rev-vdW-DF2//r2SCAN+rVV10 predicts that (cyclopentadienyl)tris(dimethylamido)hafnium adsorbed on a full inhibitor layer of benzotriazole (bound by benzotriazole + OH* → C6H4N3* + H2O; 4.2 per nm²), less one molecule per cell, on amorphous HfO2 surface with an OH density of 6.7 nm⁻² (1.19 nm² cell) (remark: not checked against measurements; one patch of a glass that a learned potential made) has a molecular adsorption energy (negative if bound) of -0.72 eV. r2SCAN+rVV10 predicts that MoCl5 adsorbed on a full inhibitor layer of aniline (bound by aniline → C6H6N* + ½ H2; 3.7 per nm²) on clean Cu(110) (1.08 nm² cell) (remark: not checked against measurements; it binds more strongly between the inhibitors; the adsorbed precursor is ionized, so this holds only at about one per cell) has a molecular adsorption energy (negative if bound) of -1.56 eV. r2SCAN+rVV10 gives MoCl5 adsorbed on a full inhibitor layer of methanesulfonic acid (bound by MeSO3H → CH3SO3* + ½ H2; 5.6 per nm²) on bare TiN(100) surface (1.78 nm² cell) (remark: not checked against measurements; the adsorbed precursor is ionized, so this holds only at about one per cell) a molecular adsorption energy (negative if bound) of -1.07 eV. r2SCAN+rVV10 predicts that bis(cyclopentadienyl)ruthenium adsorbed on α-cristobalite SiO2(101) slab terminated with NH2 at 4.9 groups/nm² (1.63 nm² cell) (remark: not checked against measurements; the slab has a lower form; the surface is metastable, as it has a lower form) has a molecular adsorption energy (negative if bound) of -0.81 eV. rev-vdW-DF2//r2SCAN+rVV10 predicts that MoCl5 adsorbed on a full inhibitor layer of CF3C2H4SH (bound by CF3C2H4SH → C3H4SF3* + ½ H2; 6.1 per nm²) on bare W(110) (1.48 nm² cell) (remark: not checked against measurements) has a molecular adsorption energy (negative if bound) of -0.29 eV.